First-principles data

1. CaN5Na3O7W4 (space group P1, No. 1): r2SCAN+rVV10 net spin moment 0.00 μ_B/atom
2. As2CaPd2 (space group I4/mmm, No. 139): r2SCAN dω/dP of the highest-frequency Γ-point mode 7.42 cm⁻¹ per GPa, mode Grüneisen parameter γi for the highest zone-centre optical mode 2.96, dω/dP of the highest Raman-active mode 7.42 cm⁻¹ per GPa, γ_min for Γ-point modes with ω > 50 cm⁻¹ 1.95, bulk modulus under hydrostatic pressure 97 GPa, highest zone-centre vibrational wavenumber excluding the longitudinal-optical (LO) shift 243 cm^-1
3. Li2ReRu2Ir3 (space group P-6m2): r2SCAN ΔEf -0.12 eV per atom
4. KNb2O6Ta2 (space group P4/mmm, No. 123): r2SCAN ΔEf -2.53 eV per atom